First-principles data

With HSE06, we obtain for Mg₂Hg₂SSe₃ (R3m, no. 160) (+0.75% [11̄00] uniaxial strain) a V/N of 27.0 Å³ per atom.